Simulation summary

At the DFT (r2SCAN) level, P trapped at a vacancy of Si in MoSi2 (I4/mmm) (P next to 5 Mo and 9 Si) shows a P Bader charge of -0.74 e and a V_Bader(P) of 14.6 Å^3.
According to harmonic transition-state theory on r²SCAN+rVV10//rev-vdW-DF2, the loss of one Cl atom from adsorbed SiClF₃ to the Si/Ti-terminated Ti₅Si₃(0001) surface, leaving SiF₃* and Cl* (remark: the same calculation in rev-vdW-DF2 missed its lab check on barriers; run without spin, with rev-vdW-DF2's change with spin added; the program warned about an electronic state) has a log10(kf/s⁻¹) at 200 °C of 6.9, a log10(kf/s⁻¹) at 300 °C of 8.0, a log10(kf/s⁻¹) at 400 °C of 8.8, a lg(k_rev/s⁻¹) at 300 °C, site-normalised, unit coverages of -8.4 and a log10 γ at 300 °C, γ = reaction probability per gas-surface collision of 0.0.
At the HSE06 on r²SCAN geometries level, an O atom (bonded to 3 Ga; 2.77 Å from the defect) at an O vacancy holding two H (charge +2; as one H on metal and a hydroxyl; the missing O was bonded to 1 In and 2 Ga; nearest metals Ga at 1.8 Å, Ga at 1.9 Å, In at 2.5 Å, Ga at 3.2 Å and Ga at 3.6 Å) in amorphous ternary oxide containing indium and gallium in a mole ratio of 1 to 5 (remark: such values missed their lab check; a learned potential made the glass) shows an oxygen-17 quadrupolar coupling C_Q of 5.83 MHz.
At the r²SCAN+rVV10 level, Cu on Ga's site in GaAlSb2 (P-4m2) (an ordered alloy) shows a Bader charge of the Cu atom in charge state -1 of 0.01 e and a Bader charge of the Cu atom in charge state -2 of -0.02 e.
At the hybrid DFT (HSE06) level, the complex formed by titanium incorporated on the silicon sublattice and a carbon interstitial in 4H-carborundum (4H polytype, charge +1, spin 1/2, on the quasi-cubic site of Si, about Cs symmetry, nucleus: Si with 4 C at 1.84 to 1.89 Å, 3.26 Å from the atom with the most spin, mean of 2 alike) (remark: this charge is never the stable one; the isotropic part lacks core polarization) shows a ²⁹Si isotropic hyperfine coupling constant of -8.40 MHz and an axial spin-dipolar term b of the ²⁹Si A-tensor (A∥ = a_iso + 2b) of -0.73 MHz.
At the r²SCAN ΔSCF on r²SCAN+rVV10 geometries level, a C atom (bonded to H and 2 C; one of 4 alike) of intact adsorbed MgCp2 on clean (1̄11)-oriented monoclinic ZrO₂ surface (at a coverage of 0.75/nm²) (remark: its lab check passed, but had no case like this; partly dissociated, with a bond stretched by over 18%) shows a C 1s binding energy (referenced to the vacuum level of the adsorbate-free surface, calibrated to one measured line) of 289.07 eV.
At the r²SCAN+rVV10 level, the band of the bend of OH bonded to Hf and Si (one mode per cell) at the reacting site after the step La-O-H* + HfCl4 → La-O-HfCl3* + HCl (earlier: LaCp3 binds at O-H and loses Cp as CpH, then H2O replaces the grafted group's Cp with OH, releasing CpH (twice)) on alpha-cristobalite SiO₂ (101) surface carrying 4.9 × 10¹⁴ single silanols/cm² (computational cell 1.6 nm² in area) (remark: such values missed their lab check in r2SCAN+rVV10; the product may have lower forms) shows a harmonic vibrational frequency of 1075 cm⁻¹.
According to HSE06//r²SCAN+rVV10, the removal of one surface atom as GeCl4(g) on Ge(110):H (one H per top Ge atom) after 4.4 nm⁻² of the H is displaced by Cl (periodic surface cell, 1.36 nm² in area) (remark: not checked against measurements; an upper bound) has a lowest-energy removal cost among the sites examined, any ligands taken off the surface of 4.77 eV.
At the r²SCAN molecular dynamics level, the recoil ejection of Al from the surface of initially clean Al(110) with 6.7 O atoms added per nm² (kick along the outward normal to Al, 7 Al-Al and 4 Al-O bonds to the surface, 1.75 Å below the highest atom, 0.90 nm² cell at 0 K, one trajectory at 8.683 eV recoil) shows an Al restoring force (t = 67.09 fs) of 1.03 eV/Å, an Al restoring force (t = 84.18 fs) of 0.45 eV/Å and an Al restoring force (t = 99.18 fs) of 0.27 eV/Å.
According to hybrid DFT (HSE06), N in place of O with additional H near the interface of amorphous SiO₂ atop amorphous InGaZnO₄ in model 2 (z = 3.5 Å into amorphous InGaZnO₄, with z = 0 at interface 2) (remark: one site in one model; includes a wider rearrangement of the stack; the passivant doesn't stay bonded at the defect; its depth differs with its charge; not checked against measurements) has an energy gain on capture of a free H atom (positive if bound) without change of the charge state +3 of 3.47 eV.
At the DFT (r2SCAN) level, an O atom (bonded to 1 In and 3 Zn; 2.53 Å from the defect) at an O vacancy (charge +2; the missing O was bonded to 2 In and 2 Zn; nearest metals Zn at 2.1 Å, In at 2.2 Å, In at 2.3 Å, Zn at 2.4 Å and Zn at 3.2 Å) in amorphous In-Ga-Zn oxide (In:Ga:Zn = 5:1:6) (remark: such values missed their lab check; a learned potential made the glass) shows an oxygen-17 quadrupolar coupling C_Q of 2.07 MHz and an EFG asymmetry parameter η of 0.66.
According to r²SCAN + Landauer transport, Cu occupying Al sites at a symmetric tilt boundary in CsCl-type NiAl (Σ = 5, boundary plane (210), tilt axis [001]) (solute coverage 2.73 atoms/nm²) (remark: this method missed its lab check on pure metals' clean boundaries; may not be converged) has a solute-induced increase in specific grain boundary resistance of 0.1 fΩ m², a specific resistance (resistance × area) of 0.917 fΩ m², an average reflection probability R of 48.3 % and a Landauer conductance divided by cross-sectional area of 0.5264 ×10¹⁵ S/m².
According to DFT (r2SCAN), the complex formed by magnesium incorporated on the gallium sublattice and a gallium vacancy in beta-gallium sesquioxide (occupying the Ga(4 O, mean 1.84 Å) and Ga(6 O, mean 2.00 Å) sites, net magnetization 1 μB in charge state +1 and 2 μB in charge state 0, metastable configuration in charge states +1 and 0) (remark: the same atoms are lower as another defect; may be a broken-symmetry spin state; one charge is never the lowest (negative U); the pair isn't bound at some charges; from an extrapolated curve; such values missed their lab check) has a Franck–Condon energy EFC in final charge state +1, from the ground-state geometry of initial charge state 0 of 0.75 eV and a Huang–Rhys factor in charge state +1, starting from the geometry of charge state 0 of 20.
At the LAK on r²SCAN geometries level, BP (F-43m) with Si on 3.12% of the B sites (1.3×10²¹ cm⁻³) (periodic array of neutral dopants, at the undoped r2SCAN lattice, no spin-orbit coupling) (remark: not checked against measurements) shows an energy shift of the top of the valence band on doping, with the cores of the host atoms lined up of -0.047 eV, a spectral weight retained by the valence band edge of 99 %, a fraction of the valence band edge state on silicon of 1.2 %, a ΔE_CBM (doped minus undoped, host cores aligned) of -0.125 eV, a conduction-band-edge spectral weight after doping of 99 % and a Si character of the CBM of 3.4 %.
At the LAK on r²SCAN geometries level, an O atom (neighbours Ga at 1.85 Å (which has 4 O), In at 2.20 Å (4 O), In at 2.22 Å (5 O), In at 2.32 Å (4 O); 2.76 Å from the defect) at an O vacancy with one H 3.1 Å away (charge 0; as H on metal; the missing O was bonded to 1 In, 1 Ga and 1 Zn; the metals nearest to the vacant site are In at 1.7 Å, Zn at 2.2 Å, Zn at 3.2 Å, In at 3.4 Å and Ga at 3.4 Å) in InGaZnO₄ in a low-density amorphous state at 4.75 g/cm³ (remark: a learned potential made the glass; this form is never the stable one in HSE06) shows a s-projected atomic spin population (PAW sphere) of 0.006 electrons and a p component of the local spin magnetization in the PAW sphere of 0.045 electrons.
According to PBEsol on HSE06 geometries, rhodium incorporated on the silicon sublattice in β-trisilicon tetranitride (charge -2, spin 3/2, about Cs symmetry, nucleus: N with 3 Si at 1.70 to 1.75 Å, 4.53 Å from the atom with the most spin, mean of 2 alike) has a ¹⁴N isotropic hyperfine coupling constant of 1.71 MHz, a nitrogen-14 anisotropic hyperfine parameter (A∥ − a)/2 of 0.16 MHz, a ¹⁴N nuclear quadrupole coupling constant of -1.91 MHz and a spin-up minus spin-down electron count in the atom's Voronoi cell of 0.009 electrons.
At the r²SCAN+rVV10 with HSE06 band edges level, iron incorporated on the cadmium sublattice in Mg₃CdTe₄ (P4̄3m) (chemically ordered alloy) (remark: such peaks were too low in GaN; this method missed its lab check on levels) shows an emission peak energy for radiative electron capture in charge state +1 of 1.74 eV.
According to r²SCAN+rVV10//rev-vdW-DF2, the reaction CH3OH* → CH3* + OH* on Ru(0001) precovered with 11.8 O per nm² (1.02 nm² cell) (remark: not checked against measurements) has a reaction energy with each species adsorbed separately of 0.44 eV.
At the ωB97M-V//ωB97X-D3(BJ) level, the exchange reaction MoO₂I₂(g) + SiCl₄(g) → MoO₂ClI(g) + SiCl₃I(g) (remark: not checked against measurements) shows an enthalpy change of the reaction at 298 K of 20.0 kJ/mol, a ΔG_rxn (100 °C, 1 bar) of 12.5 kJ/mol, a ΔG_rxn (200 °C, 1 bar) of 10.5 kJ/mol, a ΔG_rxn (300 °C, 1 bar) of 8.5 kJ/mol and a ΔG_rxn (400 °C, 1 bar) of 6.5 kJ/mol.
According to r²SCAN with half a core hole, an O atom (neighbours Zn at 1.91 Å (which has 4 O), Zn at 1.93 Å (4 O), In at 2.02 Å (5 O)) in amorphous ternary oxide containing indium and zinc in a mole ratio of 1 to 5 (sample 6, generated by quenching, no defect introduced, smeared by 1 eV, energy axis anchored to the peak position measured for ZnO) (remark: not checked against measurements; a learned potential made the glass) has an O K-edge absorption intensity at the top of peak 1 of 4 (as a cross section) of 0.79 Mb, a σ_peak (O K-edge, 2nd of 4 peaks) of 0.79 Mb, a photoabsorption cross-section σ at the 3rd of 4 O K-edge peaks of 0.82 Mb and a cross section at the 4th of 4 maxima in the O K-edge XANES of 0.49 Mb.
According to DFT (r2SCAN), a near-interface Si vacancy, HfO₂/SiO₂ on (001) Si (in Si, d = 7.2 Å from interface 1 (top Si(001) face/SiO₂), site CN = 4 (Si)) (remark: one site in one model; a nearby site is lower; a lower state of another sort isn't counted; the defect moves or rebonds away from this site; the same calculation in HSE06 missed its lab check) has an energy of the 0/-1 charge transition level above the valence-band maximum of silicon of 0.36 eV.
According to detailed balance with unit sticking on rev-vdW-DF2, Mo(C₆H₆)₂ on the (321) surface of molybdenum (remark: this method missed its lab check on binding energies; an adsorbate's ring lies on the surface, and has nearly left its metal) has a common logarithm of the desorption rate coefficient k_des in s⁻¹ at 200 °C of -40.6, a common logarithm of the desorption rate coefficient k_des in s⁻¹ at 300 °C of -30.6 and a common logarithm of the desorption rate coefficient k_des in s⁻¹ at 400 °C of -23.5.
At the HISS level, vanadium incorporated on the aluminum sublattice in α-aluminum(III) oxide (R3̄c) (overall spin moment 2 μB when the defect charge is 0, 3 μB when it is -1) (remark: such barriers missed their lab check, and real ones can be far lower) shows an electron capture barrier Eb (classical, CCD, initial charge state q = 0) of 1.46 eV and an Eb (Marcus), electron capture, q = 0 of 1.43 eV.
According to optB88-vdW//rev-vdW-DF2, the loss of one H atom from adsorbed CH₃CH₂OH to the Ir(111) surface, leaving CH₃CH₂O* and H*, at a CH₂CHCH₂ precoverage of 2.9 per nm² (slab area 1.03 × 10⁻¹⁴ cm² per cell) (remark: the same calculation in rev-vdW-DF2 missed its lab check on clean surfaces' barriers; any barrier to entering the layer is left out) has an energy of the activated complex relative to the reactant in the gas phase of 0.08 eV.
At the hybrid DFT (HSE06) level, the complex formed by nitrogen incorporated on the oxygen sublattice and nitrogen incorporated on the oxygen sublattice in hafnium zirconate (Pc) (polar orthorhombic phase, Hf and Zr in alternate (001) planes, charge +1, spin 1/2, on the O site with 1 Hf and 2 Zr at a mean 2.11 Å and the O site with 1 Hf and 2 Zr at a mean 2.11 Å, about C1 symmetry, nucleus: N with 1 N at 1.36 Å, 2 Zr at 2.19 to 2.20 Å and 2 Hf at 2.34 to 2.90 Å, part of the defect, 1.36 Å from the atom with the most spin) shows a ¹⁴N isotropic hyperfine coupling constant of 4.98 MHz, a nitrogen-14 anisotropic hyperfine parameter (A∥ − a)/2 of 14.9 MHz, a ¹⁴N nuclear quadrupole coupling constant of -3.39 MHz, an EFG asymmetry parameter η of 0.85, a spin-up minus spin-down electron count in the atom's Voronoi cell of 0.292 electrons and a s-projected spin magnetization within the atom's PAW sphere of 0.005 electrons.
According to rev-vdW-DF2, the band of the Si-O stretch of O bonded to Hf and Si (one mode per cell) at the reacting site after the step O-H* + Si2Cl6 → O-Si(SiCl3)Cl2* + HCl (SiCl3 = trichlorosilyl) on OH-covered monoclinic HfO₂(1̄11) (2.3 terminal OH nm⁻², 2.3 bridging OH nm⁻²) (computational cell 1.3 nm² in area) (remark: such values missed their lab check in r2SCAN+rVV10; the product may have lower forms) has a harmonic vibrational frequency of 850 cm⁻¹.
At the DFT (r2SCAN) level, an excess sulfur atom in a-Ta₄N₅ (in one cell, at the most stable site, with nearby atoms Ta 2.45, Ta 2.47, Ta 2.53, Ta 2.54, Ta 2.62, N 2.77 Å away, without zero-point energy) (remark: not checked against measurements; a most stable site has a host atom moved to another place, and a lower one may have been missed; a learned potential made the glass) shows a ΔE_sol per atom from triplet S₂(g) at the lowest-energy site of -2.32 eV.
At the hybrid DFT (HSE06) level, the complex formed by hafnium incorporated on the aluminum sublattice and silicon incorporated on the aluminum sublattice in 2H-aluminium nitride (ground-state structure at each charge state q) (remark: not checked against measurements) shows a trace of the relaxation volume tensor for q = +1, EF at the VBM of 5.4 Å^3, a V_rel (q = +1, EF = CBM) of 12.4 Å^3, a dE_f/dε_∥ ((001) biaxial strain, tension positive, charge state +1, EF = E_VBM) of -89 meV/%, a rate of change of the formation energy with uniaxial-stress tensile strain along [100], q = +1, Fermi energy at the valence band edge, lowest value over orientations of -68 meV/% and a maximum strain derivative of the defect formation energy over orientations, uniaxial tension along [100], charge state +1, Fermi level at the VBM of -6 meV/%.
At the DD-PBE0 on HSE06 geometries level, the complex formed by boron incorporated on the magnesium sublattice and a magnesium vacancy in B1 magnesium monoxide (charge 0, spin 1/2, about Cs symmetry, nucleus: Mg with 6 O at 2.03 to 2.14 Å, 2.14 Å from the atom with the most spin, mean of 2 alike, the higher in isotropic coupling's size of 2 such) (remark: HSE06, which gave the structure, may spread the hole too far; the isotropic part lacks core polarization) shows an isotropic part of the ²⁵Mg hyperfine tensor of 2.12 MHz and an axial component b of the ²⁵Mg hyperfine tensor (A∥ = A_iso + 2b) of -0.26 MHz.
According to PBEsol on r²SCAN geometries, cobalt incorporated on the silicon sublattice in titanium disilicide (Cmcm) (lowest-energy inequivalent site, rich limits bounded by the elemental phases or spontaneous vacancy formation, competing compounds not considered) (remark: not checked against measurements) has a dissolution energy of Co from bulk Co (Ti-rich) of -1.13 eV and a dissolution energy of Co from bulk Co (Si-rich) of -0.13 eV.
At the RPBE level, Si/W(211) (single adatom) (remark: not checked against measurements) shows an E_ads (vs. isolated atom, negative = bound) of -5.723 eV.
At the harmonic transition-state theory on r²SCAN+rVV10//rev-vdW-DF2 level, the CHCHCHC + O → CCHCHC + OH reaction with all species adsorbed on Rh(100) (remark: the same calculation in rev-vdW-DF2 missed its lab check on barriers) shows a log10 of the forward rate constant in s⁻¹ at 200 °C, per site at unit coverages of 3.5, a log10 of the forward rate constant in s⁻¹ at 300 °C, per site at unit coverages of 5.1, a log10 of the forward rate constant in s⁻¹ at 400 °C, per site at unit coverages of 6.3 and a lg(k_rev/s⁻¹) at 300 °C, site-normalised, unit coverages of 1.0.